DFT results

r²SCAN+rVV10//rev-vdW-DF2 gives the reaction Ru(tmm)* + O* → Ru(CH2C(CH)CH2)* + OH* on Ru(0001) (tmm: trimethylenemethane) (remark: the same calculation in rev-vdW-DF2 missed its lab check) an activation energy relative to the separately adsorbed reactants of 1.66 eV.

r²SCAN+rVV10//rev-vdW-DF2 gives the reaction MoO2(acac)2* + O* → MoO2(CH3C(O)CC(CH3)O)(acac)* + OH* on Mo(110) (acac: acetylacetonate) (remark: the same calculation in rev-vdW-DF2 missed its lab check) an activation energy relative to the separately adsorbed reactants of 1.21 eV.